Calculated properties

ScGe2SbSe4S [Cm] was studied in r2SCAN+rVV10 (remark: doubtful: the cell and its end members may not have kept one structure), where its alloy formation enthalpy from the Cm parent compounds ScGe₂SbSe₅ and ScGe₂SbS₅ equals 0.662 meV per atom. Within PBEsol, ScGe2SbSe2S3 [Cm] (remark: doubtful: the cell and its end members may not have kept one structure) is found to have an alloy formation enthalpy from the Cm parent compounds ScGe₂SbSe₅ and ScGe₂SbS₅ of 7.021 meV per atom.